DFT results

trigonal Hf$_3$C$_2$N (P$\bar{3}$m1) by r²SCAN => orbital-resolved DOS at E$_F$ for Hf 5d (eV⁻¹ per Hf atom) 0.20, orbital-resolved DOS at E$_F$ for C 2p (eV⁻¹ per C atom) 0.081, orbital-resolved DOS at E$_F$ for N 2p (eV⁻¹ per N atom) 0.077
monoclinic Sr$_8$Mn$_2$PtN$_8$ (C2/m) by r²SCAN => orbital-resolved DOS at E$_F$ for Sr 4d (eV⁻¹ per Sr atom) 0.15, orbital-resolved DOS at E$_F$ for Mn 3d (eV⁻¹ per Mn atom) 0.96, orbital-resolved DOS at E$_F$ for Pt 5d (eV⁻¹ per Pt atom) 0.81, orbital-resolved DOS at E$_F$ for N 2p (eV⁻¹ per N atom) 0.41
Y2AgZn3Al4 (P-4m2) by r²SCAN => orbital-resolved DOS at E$_F$ for Y 4d (eV⁻¹ per Y atom) 0.73, orbital-resolved DOS at E$_F$ for Ag 4d (eV⁻¹ per Ag atom) 0.064, orbital-resolved DOS at E$_F$ for Zn 3d (eV⁻¹ per Zn atom) 0.014, orbital-resolved DOS at E$_F$ for Al 3p (eV⁻¹ per Al atom) 0.30
cubic Mn$_6$AlGe (Pm$\bar{3}$) by r²SCAN => orbital-resolved DOS at E$_F$ for Mn 3d (eV⁻¹ per Mn atom) 0.55, orbital-resolved DOS at E$_F$ for Al 3p (eV⁻¹ per Al atom) 0.21, orbital-resolved DOS at E$_F$ for Ge 4s (eV⁻¹ per Ge atom) 0.012, orbital-resolved DOS at E$_F$ for Ge 4p (eV⁻¹ per Ge atom) 0.23
orthorhombic VAlB$_4$ (Immm) by r²SCAN => orbital-resolved DOS at E$_F$ for V 3d (eV⁻¹ per V atom) 0.87, orbital-resolved DOS at E$_F$ for Al 3p (eV⁻¹ per Al atom) 0.024, orbital-resolved DOS at E$_F$ for B 2p (eV⁻¹ per B atom) 0.079
monoclinic Ca$_2$Co$_3$Ga$_9$ (C2/c) by r²SCAN => orbital-resolved DOS at E$_F$ for Ca 3d (eV⁻¹ per Ca atom) 0.30, orbital-resolved DOS at E$_F$ for Co 3d (eV⁻¹ per Co atom) 0.77, orbital-resolved DOS at E$_F$ for Ga 4s (eV⁻¹ per Ga atom) 0.027, orbital-resolved DOS at E$_F$ for Ga 4p (eV⁻¹ per Ga atom) 0.21
tetragonal FePd$_6$Cu (P4/mmm) by r²SCAN => orbital-resolved DOS at E$_F$ for Fe 3d (eV⁻¹ per Fe atom) 0.62, orbital-resolved DOS at E$_F$ for Pd 4d (eV⁻¹ per Pd atom) 0.83, orbital-resolved DOS at E$_F$ for Cu 3d (eV⁻¹ per Cu atom) 0.26
tetragonal CaFeRuGe$_2$ (I$\bar{4}$m2) by r²SCAN => orbital-resolved DOS at E$_F$ for Ca 3d (eV⁻¹ per Ca atom) 0.19, orbital-resolved DOS at E$_F$ for Fe 3d (eV⁻¹ per Fe atom) 0.58, orbital-resolved DOS at E$_F$ for Ru 4d (eV⁻¹ per Ru atom) 0.62, orbital-resolved DOS at E$_F$ for Ge 4s (eV⁻¹ per Ge atom) 0.025, orbital-resolved DOS at E$_F$ for Ge 4p (eV⁻¹ per Ge atom) 0.16
monoclinic Ni$_2$Rh$_3$ (C2/m) by r²SCAN => orbital-resolved DOS at E$_F$ for Ni 3d (eV⁻¹ per Ni atom) 1.09, orbital-resolved DOS at E$_F$ for Rh 4d (eV⁻¹ per Rh atom) 1.30
monoclinic La$_6$SnBi$_2$Te$_3$ (C2/m) by r²SCAN+rVV10 => orbital-resolved DOS at E$_F$ for La 5d (eV⁻¹ per La atom) 0.56, orbital-resolved DOS at E$_F$ for La 4f (eV⁻¹ per La atom) 0.094, orbital-resolved DOS at E$_F$ for Sn 5s (eV⁻¹ per Sn atom) 0.002, orbital-resolved DOS at E$_F$ for Sn 5p (eV⁻¹ per Sn atom) 0.13, orbital-resolved DOS at E$_F$ for Bi 6s (eV⁻¹ per Bi atom) 0.002, orbital-resolved DOS at E$_F$ for Bi 6p (eV⁻¹ per Bi atom) 0.084
hexagonal ScZrCd$_6$ (P$\bar{6}$m2) by r²SCAN => orbital-resolved DOS at E$_F$ for Sc 3d (eV⁻¹ per Sc atom) 1.06, orbital-resolved DOS at E$_F$ for Zr 4d (eV⁻¹ per Zr atom) 1.06, orbital-resolved DOS at E$_F$ for Cd 4d (eV⁻¹ per Cd atom) 0.010
orthorhombic La$_6$Ni$_2$Pd (Immm) by r²SCAN => orbital-resolved DOS at E$_F$ for La 5d (eV⁻¹ per La atom) 0.76, orbital-resolved DOS at E$_F$ for La 4f (eV⁻¹ per La atom) 0.076, orbital-resolved DOS at E$_F$ for Ni 3d (eV⁻¹ per Ni atom) 0.19, orbital-resolved DOS at E$_F$ for Pd 4d (eV⁻¹ per Pd atom) 0.12
tetragonal LaIn$_2$Bi (P4/mmm) by r²SCAN+rVV10 => orbital-resolved DOS at E$_F$ for La 5d (eV⁻¹ per La atom) 0.50, orbital-resolved DOS at E$_F$ for La 4f (eV⁻¹ per La atom) 0.14, orbital-resolved DOS at E$_F$ for In 5s (eV⁻¹ per In atom) 0.096, orbital-resolved DOS at E$_F$ for In 5p (eV⁻¹ per In atom) 0.32, orbital-resolved DOS at E$_F$ for Bi 6s (eV⁻¹ per Bi atom) 0.040, orbital-resolved DOS at E$_F$ for Bi 6p (eV⁻¹ per Bi atom) 0.34
tetragonal Ba$_2$In$_3$Ga$_4$Al (P$\bar{4}$m2) by r²SCAN => orbital-resolved DOS at E$_F$ for Ba 5d (eV⁻¹ per Ba atom) 0.19, orbital-resolved DOS at E$_F$ for In 5s (eV⁻¹ per In atom) 0.034, orbital-resolved DOS at E$_F$ for In 5p (eV⁻¹ per In atom) 0.19, orbital-resolved DOS at E$_F$ for Ga 4s (eV⁻¹ per Ga atom) 0.039, orbital-resolved DOS at E$_F$ for Ga 4p (eV⁻¹ per Ga atom) 0.24, orbital-resolved DOS at E$_F$ for Al 3p (eV⁻¹ per Al atom) 0.20
Y3NiRu (Pmmn) by r²SCAN => orbital-resolved DOS at E$_F$ for Y 4d (eV⁻¹ per Y atom) 0.77, orbital-resolved DOS at E$_F$ for Ni 3d (eV⁻¹ per Ni atom) 0.43, orbital-resolved DOS at E$_F$ for Ru 4d (eV⁻¹ per Ru atom) 0.55
monoclinic ScNi$_3$As$_2$ (C2/m) by r²SCAN => orbital-resolved DOS at E$_F$ for Sc 3d (eV⁻¹ per Sc atom) 0.56, orbital-resolved DOS at E$_F$ for Ni 3d (eV⁻¹ per Ni atom) 0.61, orbital-resolved DOS at E$_F$ for As 4s (eV⁻¹ per As atom) 0.018, orbital-resolved DOS at E$_F$ for As 4p (eV⁻¹ per As atom) 0.28
LaPdAuSn (P-6m2) by r²SCAN => orbital-resolved DOS at E$_F$ for La 5d (eV⁻¹ per La atom) 0.62, orbital-resolved DOS at E$_F$ for La 4f (eV⁻¹ per La atom) 0.084, orbital-resolved DOS at E$_F$ for Pd 4d (eV⁻¹ per Pd atom) 0.26, orbital-resolved DOS at E$_F$ for Au 5d (eV⁻¹ per Au atom) 0.10, orbital-resolved DOS at E$_F$ for Sn 5s (eV⁻¹ per Sn atom) 0.041, orbital-resolved DOS at E$_F$ for Sn 5p (eV⁻¹ per Sn atom) 0.70
monoclinic Pd$_8$AuSe$_2$ (Cm) by r²SCAN => orbital-resolved DOS at E$_F$ for Pd 4d (eV⁻¹ per Pd atom) 0.53, orbital-resolved DOS at E$_F$ for Au 5d (eV⁻¹ per Au atom) 0.21, orbital-resolved DOS at E$_F$ for Se 4p (eV⁻¹ per Se atom) 0.59
monoclinic La$_6$Sb$_5$S (C2/m) by r²SCAN+rVV10 => orbital-resolved DOS at E$_F$ for La 5d (eV⁻¹ per La atom) 0.34, orbital-resolved DOS at E$_F$ for La 4f (eV⁻¹ per La atom) 0.044, orbital-resolved DOS at E$_F$ for Sb 5s (eV⁻¹ per Sb atom) 0.001, orbital-resolved DOS at E$_F$ for Sb 5p (eV⁻¹ per Sb atom) 0.064, orbital-resolved DOS at E$_F$ for S 3p (eV⁻¹ per S atom) 0.028
La3NiAl3Si2 (P-62m) by r²SCAN => orbital-resolved DOS at E$_F$ for La 5d (eV⁻¹ per La atom) 0.57, orbital-resolved DOS at E$_F$ for La 4f (eV⁻¹ per La atom) 0.063, orbital-resolved DOS at E$_F$ for Ni 3d (eV⁻¹ per Ni atom) 0.68, orbital-resolved DOS at E$_F$ for Al 3p (eV⁻¹ per Al atom) 0.26, orbital-resolved DOS at E$_F$ for Si 3p (eV⁻¹ per Si atom) 0.19
rhombohedral Y$_2$SeBr$_2$ (R$\bar{3}$m) by r²SCAN+rVV10 => orbital-resolved DOS at E$_F$ for Y 4d (eV⁻¹ per Y atom) 0.82, orbital-resolved DOS at E$_F$ for Se 4p (eV⁻¹ per Se atom) 0.040, orbital-resolved DOS at E$_F$ for Br 4p (eV⁻¹ per Br atom) 0.040
HfZrRhCu (F-43m) by r²SCAN => orbital-resolved DOS at E$_F$ for Hf 5d (eV⁻¹ per Hf atom) 0.93, orbital-resolved DOS at E$_F$ for Zr 4d (eV⁻¹ per Zr atom) 1.03, orbital-resolved DOS at E$_F$ for Rh 4d (eV⁻¹ per Rh atom) 0.49, orbital-resolved DOS at E$_F$ for Cu 3d (eV⁻¹ per Cu atom) 0.15
Ca4La2As3O2 (I4/mmm) by r²SCAN => orbital-resolved DOS at E$_F$ for Ca 3d (eV⁻¹ per Ca atom) 0.052, orbital-resolved DOS at E$_F$ for La 5d (eV⁻¹ per La atom) 1.21, orbital-resolved DOS at E$_F$ for La 4f (eV⁻¹ per La atom) 0.11, orbital-resolved DOS at E$_F$ for As 4s (eV⁻¹ per As atom) 0.001, orbital-resolved DOS at E$_F$ for As 4p (eV⁻¹ per As atom) 0.037, orbital-resolved DOS at E$_F$ for O 2p (eV⁻¹ per O atom) 0.041
orthorhombic Sr$_2$ZnIn$_2$ (Amm2) by r²SCAN => orbital-resolved DOS at E$_F$ for Sr 4d (eV⁻¹ per Sr atom) 0.58, orbital-resolved DOS at E$_F$ for Zn 3d (eV⁻¹ per Zn atom) 0.007, orbital-resolved DOS at E$_F$ for In 5s (eV⁻¹ per In atom) 0.034, orbital-resolved DOS at E$_F$ for In 5p (eV⁻¹ per In atom) 0.56
MgRuSi4 (I4/mcm) by r²SCAN => orbital-resolved DOS at E$_F$ for Ru 4d (eV⁻¹ per Ru atom) 0.12, orbital-resolved DOS at E$_F$ for Si 3p (eV⁻¹ per Si atom) 0.11
monoclinic Ca$_2$ScHfSb$_4$ (P2/m) by r²SCAN+rVV10 => orbital-resolved DOS at E$_F$ for Ca 3d (eV⁻¹ per Ca atom) 0.13, orbital-resolved DOS at E$_F$ for Sc 3d (eV⁻¹ per Sc atom) 0.18, orbital-resolved DOS at E$_F$ for Hf 5d (eV⁻¹ per Hf atom) 0.18, orbital-resolved DOS at E$_F$ for Sb 5s (eV⁻¹ per Sb atom) 0.004, orbital-resolved DOS at E$_F$ for Sb 5p (eV⁻¹ per Sb atom) 0.34
In3Te4 (R-3m) by r²SCAN+rVV10 => orbital-resolved DOS at E$_F$ for In 5s (eV⁻¹ per In atom) 0.13, orbital-resolved DOS at E$_F$ for In 5p (eV⁻¹ per In atom) 0.092, orbital-resolved DOS at E$_F$ for Te 5s (eV⁻¹ per Te atom) 0.007, orbital-resolved DOS at E$_F$ for Te 5p (eV⁻¹ per Te atom) 0.13
tetragonal ScNi$_5$P (P4/mmm) by r²SCAN => orbital-resolved DOS at E$_F$ for Sc 3d (eV⁻¹ per Sc atom) 0.074, orbital-resolved DOS at E$_F$ for Ni 3d (eV⁻¹ per Ni atom) 0.27, orbital-resolved DOS at E$_F$ for P 3p (eV⁻¹ per P atom) 0.26
tetragonal La$_2$PtCu$_4$Ge$_3$ (P$\bar{4}$m2) by r²SCAN => orbital-resolved DOS at E$_F$ for La 5d (eV⁻¹ per La atom) 0.60, orbital-resolved DOS at E$_F$ for La 4f (eV⁻¹ per La atom) 0.082, orbital-resolved DOS at E$_F$ for Pt 5d (eV⁻¹ per Pt atom) 0.33, orbital-resolved DOS at E$_F$ for Cu 3d (eV⁻¹ per Cu atom) 0.14, orbital-resolved DOS at E$_F$ for Ge 4s (eV⁻¹ per Ge atom) 0.033, orbital-resolved DOS at E$_F$ for Ge 4p (eV⁻¹ per Ge atom) 0.42
tetragonal MgPt$_2$Cu (P4/mmm) by r²SCAN => orbital-resolved DOS at E$_F$ for Pt 5d (eV⁻¹ per Pt atom) 0.36, orbital-resolved DOS at E$_F$ for Cu 3d (eV⁻¹ per Cu atom) 0.19
Li2AgAl2 (R-3m) by r²SCAN => orbital-resolved DOS at E$_F$ for Ag 4d (eV⁻¹ per Ag atom) 0.029, orbital-resolved DOS at E$_F$ for Al 3p (eV⁻¹ per Al atom) 0.28
orthorhombic Ba$_2$Pd$_3$Bi$_5$ (Ibam) by r²SCAN+rVV10 => orbital-resolved DOS at E$_F$ for Ba 5d (eV⁻¹ per Ba atom) 0.28, orbital-resolved DOS at E$_F$ for Pd 4d (eV⁻¹ per Pd atom) 0.27, orbital-resolved DOS at E$_F$ for Bi 6s (eV⁻¹ per Bi atom) 0.045, orbital-resolved DOS at E$_F$ for Bi 6p (eV⁻¹ per Bi atom) 0.47